Density, by material and method

### TbSF (P4/nmm)
| source | value | notes |
|---|---|---|
| DFT (PBE) | 6.99 g/cm³ | calculated |
| DFT (PBEsol) | 7.266 g/cm³ | calculated |
| DFT (r2SCAN) | 7.12 g/cm³ | calculated |
| experiment | 7.04 g/cm³ | tetragonal PbFCl type, X-ray density |

### CaBe2Ge2 (P4/nmm)
| source | value | notes |
|---|---|---|
| DFT (r2SCAN) | 4.261 g/cm³ | calculated |
| DFT (PBE) | 4.191 g/cm³ | calculated |
| DFT (PBEsol) | 4.312 g/cm³ | calculated |
| DFT (LDA) | 4.497 g/cm³ | calculated |
| experiment | 4.21 g/cm³ | CaBe2Ge2 type, X-ray diffraction |

### zinc-blende GaSb (F-43m)
| source | value | notes |
|---|---|---|
| HSE06+D3 | 5.75 g/cm³ | calculated |
| DFT (PBE) | 5.298 g/cm³ | calculated |
| DFT (r2SCAN) | 5.516 g/cm³ | calculated |
| HSEsol | 5.67 g/cm³ | calculated |
| DFT (PBEsol) | 5.57 g/cm³ | calculated |
| DFT (LDA) | 5.726 g/cm³ | calculated |
| hybrid DFT (HSE06) | 5.5 g/cm³ | calculated |
| r2SCAN+rVV10 | 5.59 g/cm³ | calculated |
| experiment | 5610 kg/m³, or 5.61 g/cm³ | zincblende, 298 K |
| experiment | 5.62 g/cm³ | zincblende |
| experiment | 5.613 g/cm³ | zincblende |

### TlAsS2 (P21/c)
| source | value | notes |
|---|---|---|
| r2SCAN+rVV10 | 5.54 g/cm³ | calculated |
| DFT (r2SCAN) | 5.26 g/cm³ | calculated |
| experiment | 5.53 g/cm³ | lorandite, calculated from cell, X-ray |
| experiment | 5.529 g/cm³ | lorandite |
| experiment | 5.5 g/cm³ | lorandite |

### rock-salt NbC (Fm-3m)
| source | value | notes |
|---|---|---|
| DFT (LDA) | 8.018 g/cm³ | calculated |
| r2SCAN+rVV10 | 7.78 g/cm³ | calculated |
| DFT (PBEsol) | 7.918 g/cm³ | calculated |
| DFT (PBE) | 7.735 g/cm³ | calculated |
| DFT (r2SCAN) | 7.74 g/cm³ | calculated |
| experiment | 7.85 g/cm³ | NaCl type, X-ray density |
| experiment | 7.78 g/cm³ | theoretical density |
| experiment | 7.79 g/cm³ | B1 (NaCl) |

### Ruddlesden-Popper Ba2PbO4
| source | value | notes |
|---|---|---|
| B3LYP | 7.09 g/cm³ | calculated |
| DFT (PBEsol) | 7.348 g/cm³ | calculated |
| DFT (PBE) | 7.001 g/cm³ | calculated |
| r2SCAN+rVV10 | 7.39 g/cm³ | calculated |
| DFT (r2SCAN) | 7.29 g/cm³ | calculated |
| r2SCAN0 | 7.47 g/cm³ | calculated |
| hybrid DFT (HSE06) | 7.37 g/cm³ | calculated |
| r2SCANh | 7.37 g/cm³ | calculated |
| experiment | 7.34 g/cm³ | tetragonal |

### murdochite-type PbCu6O8
| source | value | notes |
|---|---|---|
| r2SCAN+U+rVV10 | 6.04 g/cm³ | calculated |
| r2SCAN+U | 5.99 g/cm³ | calculated |
| DFT (r2SCAN) | 6.04 g/cm³ | calculated |
| experiment | 6.1 g/cm³ | murdochite, calculated from unit cell, X-ray |

### PbGa2S4 (Fddd)
| source | value | notes |
|---|---|---|
| DFT (r2SCAN) | 4.81 g/cm³ | calculated |
| r2SCAN+rVV10 | 4.9 g/cm³ | calculated |
| experiment | 4.92 g/cm³ | orthorhombic, X-ray density, X-ray diffraction |

### Ca2Sb2S5 (P21/c)
| source | value | notes |
|---|---|---|
| r2SCAN+rVV10 | 3.56 g/cm³ | calculated |
| experiment | 3.52 g/cm³ | X-ray density, X-ray diffraction |

### SnNbS2 (P63/mmc)
| source | value | notes |
|---|---|---|
| DFT (PBE) | 5.34 g/cm³ | calculated |
| r2SCAN+rVV10 | 5.5 g/cm³ | calculated |
| rev-vdW-DF2 | 5.46 g/cm³ | calculated |
| optB86b-vdW | 5.48 g/cm³ | calculated |
| DFT (r2SCAN) | 5.42 g/cm³ | calculated |
| experiment | 5.51 g/cm³ | X-ray density, X-ray powder diffraction |

### monoclinic TlGaS2 (C2/c)
| source | value | notes |
|---|---|---|
| DFT (r2SCAN) | 5.56 g/cm³ | calculated |
| HSEsol | 5.73 g/cm³ | calculated |
| r2SCAN+rVV10 | 5.71 g/cm³ | calculated |
| experiment | 5.72 g/cm³ | single crystal, 293 K |

### Mo5SiB2 (T2)
| source | value | notes |
|---|---|---|
| r2SCAN+rVV10 | 8.79 g/cm³ | calculated |
| DFT (r2SCAN) | 8.74 g/cm³ | calculated |
| DFT (PBE) | 8.65 g/cm³ | calculated |
| DFT (PBEsol) | 8.854 g/cm³ | calculated |
| experiment | 8.81 g/cm³ | T2 |
| experiment | 8.8 g/cm³ | T2, tetragonal D8 |